Calculated properties

Q: What does r²SCAN give for O6 P2 Sr1 (P21/c)?
A: The electron density-of-states effective mass is 0.51 m_e, the electron effective density of states (Nc) at 300 K is 9.2e+18 cm⁻³, the ΔE to next CB is 1.13 eV, the effective hole mass is 13 m_e, the mh* (DOS) is 9.8 m_e and the effective density of states for holes at T = 300 K is 7.7e+20 cm⁻³.

Task: estimate the r²SCAN result for Ag1 B2 Ba2 O6 (C2/m).
Answer: electron density-of-states effective mass 5.4 m_e, electron effective density of states (Nc) at 300 K 3.2e+20 cm⁻³, energy distance to the next-lowest conduction band with the same spin orientation 3.66 eV, effective hole mass 0.83 m_e, mh* (DOS) 4.3 m_e and effective density of states for holes at T = 300 K 2.2e+20 cm⁻³

Task: estimate the r2SCAN+rVV10 result for Cs2KHTe (P4/mmm).
Answer: electron density-of-states effective mass 0.46 m_e, electron effective density of states (Nc) at 300 K 7.8e+18 cm⁻³, ΔE to next CB 1.21 eV, effective hole mass 0.84 m_e, mh* (DOS) 0.93 m_e and effective density of states for holes at T = 300 K 2.3e+19 cm⁻³

Task: estimate the r²SCAN result for Ca4 Fe3 H22 Mg4 (P-43m).
Answer: electron density-of-states effective mass 0.93 m_e, electron effective density of states (Nc) at 300 K 2.3e+19 cm⁻³, ΔE to next CB 0.16 eV, effective hole mass 12 m_e, mh* (DOS) 24 m_e and effective density of states for holes at T = 300 K 2.9e+21 cm⁻³

Task: estimate the r2SCAN+rVV10 result for Ba1 P2 Sn2 (P42mc).
Answer: electron density-of-states effective mass 1.5 m_e, electron effective density of states (Nc) at 300 K 4.6e+19 cm⁻³, ΔE to next CB 0.21 eV, effective hole mass 0.71 m_e, mh* (DOS) 2.4 m_e and effective density of states for holes at T = 300 K 9.1e+19 cm⁻³

Q: What does r²SCAN give for Ga1 Li4 O6 Ta1 (C2)?
A: The electron density-of-states effective mass is 1.8 m_e, the electron effective density of states (Nc) at 300 K is 6e+19 cm⁻³, the ΔE to next CB is 0.82 eV, the effective hole mass is 2.9 m_e, the mh* (DOS) is 10 m_e and the effective density of states for holes at T = 300 K is 8.4e+20 cm⁻³.

Task: estimate the r2SCAN+rVV10 result for C34H35N3O2 (P1).
Answer: electron density-of-states effective mass 10 m_e, electron effective density of states (Nc) at 300 K 8.1e+20 cm⁻³, ΔE to next CB 0.07 eV, effective hole mass 9.6 m_e, mh* (DOS) 8.9 m_e and effective density of states for holes at T = 300 K 6.7e+20 cm⁻³

Task: estimate the r2SCAN+rVV10 result for Bi1 In1 K2 O1 (P21/m).
Answer: electron density-of-states effective mass 0.22 m_e, electron effective density of states (Nc) at 300 K 2.6e+18 cm⁻³, ΔE to next CB 0.35 eV, effective hole mass 0.27 m_e, mh* (DOS) 1.9 m_e and effective density of states for holes at T = 300 K 6.4e+19 cm⁻³

Task: estimate the r²SCAN result for Ca2 Cu1 Mg2 P3 (P63/mmc).
Answer: electron density-of-states effective mass 1.1 m_e, electron effective density of states (Nc) at 300 K 3e+19 cm⁻³, ΔE to next CB 0.00 eV, effective hole mass 0.41 m_e, mh* (DOS) 1.1 m_e and effective density of states for holes at T = 300 K 3e+19 cm⁻³

Task: estimate the r2SCAN+U result for BaHoFe4O7 (P1).
Answer: electron density-of-states effective mass 6.7 m_e, electron effective density of states (Nc) at 300 K 4.4e+20 cm⁻³, energy distance to the next-lowest conduction band with the same spin orientation 0.09 eV, spin splitting between the conduction band edges 0.43 eV, effective hole mass 3.9 m_e and mh* (DOS) 2.2 m_e

Q: What does r²SCAN give for B2 Eu1 O4 (Pbcn)?
A: The electron density-of-states effective mass is 0.32 m_e, the electron effective density of states (Nc) at 300 K is 4.5e+18 cm⁻³, the energy distance to the next-lowest conduction band with the same spin orientation is 0.73 eV, the spin splitting between the conduction band edges is 0.21 eV, the mh* (DOS) is 37 m_e and the effective density of states for holes at T = 300 K is 5.6e+21 cm⁻³.

Task: estimate the r2SCAN+rVV10 result for Ba4BiSbO (I4mm).
Answer: electron density-of-states effective mass 0.29 m_e, electron effective density of states (Nc) at 300 K 4e+18 cm⁻³, ΔE to next CB 0.29 eV, effective hole mass 0.34 m_e, mh* (DOS) 0.85 m_e and effective density of states for holes at T = 300 K 2e+19 cm⁻³

Task: estimate the r²SCAN result for K2(H2O2)(C2O4) (C2/c).
Answer: electron density-of-states effective mass 12 m_e, electron effective density of states (Nc) at 300 K 1.1e+21 cm⁻³, ΔE to next CB 0.00 eV, effective hole mass 18 m_e, mh* (DOS) 22 m_e and effective density of states for holes at T = 300 K 2.6e+21 cm⁻³

Task: estimate the r²SCAN result for At1 O8 Rb1 S2 (C2/m).
Answer: electron density-of-states effective mass 12 m_e, electron effective density of states (Nc) at 300 K 9.9e+20 cm⁻³, ΔE to next CB 0.44 eV, effective hole mass 8.1 m_e, mh* (DOS) 12 m_e and effective density of states for holes at T = 300 K 9.8e+20 cm⁻³

Task: estimate the r2SCAN+U result for Co3 F14 Na5 (P21/c).
Answer: electron density-of-states effective mass 23 m_e, electron effective density of states (Nc) at 300 K 2.8e+21 cm⁻³, energy distance to the next-lowest conduction band with the same spin orientation 0.00 eV, spin splitting between the conduction band edges 0.13 eV, effective hole mass 27 m_e and mh* (DOS) 11 m_e

Task: estimate the r²SCAN result for Li2Sn(OH)6·2H2O (P21/c).
Answer: electron density-of-states effective mass 0.52 m_e, electron effective density of states (Nc) at 300 K 9.3e+18 cm⁻³, ΔE to next CB 1.23 eV, effective hole mass 15 m_e, mh* (DOS) 15 m_e and effective density of states for holes at T = 300 K 1.5e+21 cm⁻³

Q: What does r2SCAN+rVV10 give for Ag1 As1 Cs2 I6 (Fm-3m)?
A: The electron density-of-states effective mass is 0.47 m_e, the electron effective density of states (Nc) at 300 K is 8e+18 cm⁻³, the ΔE to next CB is 2.47 eV, the effective hole mass is 0.34 m_e, the mh* (DOS) is 0.99 m_e and the effective density of states for holes at T = 300 K is 2.5e+19 cm⁻³.

Task: estimate the r²SCAN result for Li1 N1 O1 Ti1 (Pmmn).
Answer: electron density-of-states effective mass 3.3 m_e, electron effective density of states (Nc) at 300 K 1.5e+20 cm⁻³, ΔE to next CB 0.00 eV, effective hole mass 0.39 m_e, mh* (DOS) 1.1 m_e and effective density of states for holes at T = 300 K 2.8e+19 cm⁻³

Task: estimate the r2SCAN+rVV10 result for C5H11NO5S (P-1).
Answer: electron density-of-states effective mass 2.5 m_e, electron effective density of states (Nc) at 300 K 9.7e+19 cm⁻³, ΔE to next CB 0.35 eV, effective hole mass 3.9 m_e, mh* (DOS) 4.6 m_e and effective density of states for holes at T = 300 K 2.5e+20 cm⁻³

Task: estimate the r2SCAN+U+rVV10 result for Na3VCl6 (C2).
Answer: electron density-of-states effective mass 4.8 m_e, electron effective density of states (Nc) at 300 K 2.7e+20 cm⁻³, energy distance to the next-lowest conduction band with the same spin orientation 1.43 eV, spin splitting between the conduction band edges 1.23 eV, effective hole mass 6.5 m_e and mh* (DOS) 4.8 m_e

Q: What does r2SCAN+rVV10 give for Br6 K2 Ra1 (P-1)?
A: The electron density-of-states effective mass is 7.8 m_e, the electron effective density of states (Nc) at 300 K is 5.4e+20 cm⁻³, the ΔE to next CB is 2.39 eV, the effective hole mass is 4.2 m_e, the mh* (DOS) is 7.2 m_e and the effective density of states for holes at T = 300 K is 4.8e+20 cm⁻³.

Q: What does r2SCAN+U give for As1 Co1 Ge1 O6 (C2/c)?
A: The electron density-of-states effective mass is 6.7 m_e, the electron effective density of states (Nc) at 300 K is 4.3e+20 cm⁻³, the energy distance to the next-lowest conduction band with the same spin orientation is 0.39 eV, the effective hole mass is 3.1 m_e, the mh* (DOS) is 4.1 m_e and the effective density of states for holes at T = 300 K is 2.1e+20 cm⁻³.

Task: estimate the r²SCAN result for MgIn2O4 (Cm).
Answer: electron density-of-states effective mass 0.25 m_e, electron effective density of states (Nc) at 300 K 3.2e+18 cm⁻³, ΔE to next CB 0.28 eV, effective hole mass 5.5 m_e, mh* (DOS) 3.2 m_e and effective density of states for holes at T = 300 K 1.4e+20 cm⁻³

Task: estimate the r2SCAN+rVV10 result for Ag2 Ca1 Cl6 Na2 (C2/m).
Answer: electron density-of-states effective mass 0.41 m_e, electron effective density of states (Nc) at 300 K 6.5e+18 cm⁻³, ΔE to next CB 2.00 eV, effective hole mass 5.0 m_e, mh* (DOS) 11 m_e and effective density of states for holes at T = 300 K 8.7e+20 cm⁻³